compound; symmetry; case; functional; remark; result
Ge; Fd-3m; interstitial Pd at the 30° Shockley partial, Burgers vector 1/6⟨112⟩, line along ⟨110⟩, glide plane (111), core structure: glide set, with its core atoms paired along the line, one defect per 16.1 Å of line; r2SCAN meta-GGA; this method missed its lab check in Si; "binding energy to the dislocation (positive = attractive) at a Fermi level 0.09 eV above the VBM 0.77 eV; binding energy to the dislocation (positive = attractive) at a Fermi level 0.23 eV above the VBM 0.77 eV"
[CuF2(H2O)4]⁺ dissolved in water; -; octahedral, triplet; ωB97M-V/SMD//B3LYP-D4 with 12 explicit outer waters; a species often fell apart among outer waters; net IAO charge on the outer-sphere waters 0.51 e